Computed values

tetragonal Te2 Y1 [P4/nmm, No. 129] was studied in PBEsol, where its resistivity at 300 K equals 29.1 μΩ cm.
Within r2SCAN, tetragonal Cu1 P1 Si1 Zr1 [P4/nmm, No. 129] is found to have a resistivity at 300 K of 15.8 μΩ cm.